Computed values

Q: What does r2SCAN+rVV10//rev-vdW-DF2 give for the reaction HI* + O* → OH* + I* on Mo(321) (remark: the same calculation in rev-vdW-DF2 missed its lab check)?
A: The activation barrier from the separately adsorbed reactants is 0.07 eV.

Task: estimate the rev-vdW-DF2 result for the CH₃C(C)C(CH₃)CO* + O* → CH₂C(C)C(CH₃)CO* + OH* step on the (101̄5) surface of Ru (remark: this method missed its lab check).
Answer: activation barrier from the separately adsorbed reactants 1.18 eV